DFT results

Compound; Space group; Case; Method; Remark; Result
Sn6GeSi9; Cm; neutral Sn vacancy (site 1 of 6), 48-atom cell; DFT-PBEsol; doubtful: a label or description may not fit the structure that was computed; average outward breathing displacement of the defect's nearest neighbours -0.772 Å
intermetallic MgFeIr2; P4/mmm; neutral iron on the iridium site (Fe_Ir), supercell of 32 atoms; DFT-PBEsol; -; "average outward breathing displacement of the defect's nearest neighbours -0.020 Å; displacement d_max of the most displaced host atom 0.056 Å"
intermetallic CrFe2Al; P4/mmm; neutral aluminum on the chromium site (Al_Cr), supercell of 32 atoms; DFT-r2SCAN; doubtful; "average outward breathing displacement of the defect's nearest neighbours 0.022 Å; displacement d_max of the most displaced host atom 0.033 Å"
intermetallic Mg2MnAu9; P4/mmm; neutral magnesium vacancy (V_Mg), supercell of 24 atoms; DFT-PBEsol; -; "average outward breathing displacement of the defect's nearest neighbours -0.035 Å; displacement d_max of the most displaced host atom 0.072 Å"
intermetallic AgCuIn4; Fmmm; neutral indium vacancy (V_In) (site 2 of 2), supercell of 24 atoms; DFT-r2SCAN; -; "average outward breathing displacement of the defect's nearest neighbours -0.035 Å; displacement d_max of the most displaced host atom 0.359 Å"
intermetallic Mg2La3Al7; R-3m; neutral magnesium vacancy (V_Mg), supercell of 48 atoms; DFT-r2SCAN; -; "average outward breathing displacement of the defect's nearest neighbours -0.093 Å; displacement d_max of the most displaced host atom 0.126 Å"
intermetallic SrRh2Sn2; P4/nmm; neutral rhodium vacancy (V_Rh) (5-fold site), supercell of 30 atoms; DFT-r2SCAN; -; "average outward breathing displacement of the defect's nearest neighbours -0.043 Å; displacement d_max of the most displaced host atom 0.097 Å"
InGa2P2As; P3m1; neutral P vacancy (site 1 of 4), 36-atom cell; DFT-r2SCAN; -; "average outward breathing displacement of the defect's nearest neighbours -0.087 Å; displacement d_max of the most displaced host atom 0.567 Å"
titanium tantalum niobium carbide TiTa2NbC4; P4/mmm; neutral carbon vacancy (V_C) (next to 1 Nb, 4 Ta and 1 Ti), supercell of 32 atoms; DFT-r2SCAN; -; "average outward breathing displacement of the defect's nearest neighbours 0.070 Å; displacement d_max of the most displaced host atom 0.075 Å"
InGa5P3Sb3; P1; neutral indium on the antimony site (In_Sb) (site 3 of 3), supercell of 24 atoms; DFT-r2SCAN; -; "average outward breathing displacement of the defect's nearest neighbours -0.009 Å; displacement d_max of the most displaced host atom 0.105 Å"
tantalum niobium tungsten carbide TaNbW2C3; R3m; neutral tungsten vacancy (V_W) (3-fold site), supercell of 28 atoms; DFT-r2SCAN; -; "average outward breathing displacement of the defect's nearest neighbours -0.017 Å; displacement d_max of the most displaced host atom 0.162 Å"
intermetallic RuRh5Pd2; I4/mmm; neutral rhodium vacancy (V_Rh) (next to 8 Rh and 4 Ru), supercell of 32 atoms; DFT-r2SCAN; -; "average outward breathing displacement of the defect's nearest neighbours -0.056 Å; displacement d_max of the most displaced host atom 0.090 Å"